Computed values

CaSi2B2O8 (P-1) by derived from r2SCAN and from diffusion Monte Carlo on cohesion (with LDA's fixed nodes) → cohesive energy per volume by diffusion Monte Carlo 0.768 eV/Å³
β-B2O3 (Cmc21) by derived from r2SCAN and from diffusion Monte Carlo on cohesion (with LDA's fixed nodes) → cohesive energy per volume by diffusion Monte Carlo 0.900 eV/Å³
ScAlO3 perovskite by derived from r2SCAN and from diffusion Monte Carlo on cohesion (with LDA's fixed nodes) → cohesive energy per volume by diffusion Monte Carlo 0.735 eV/Å³
MgB2O4 (Pccn) by derived from r2SCAN and from diffusion Monte Carlo on cohesion (with LDA's fixed nodes) → cohesive energy per volume by diffusion Monte Carlo 0.701 eV/Å³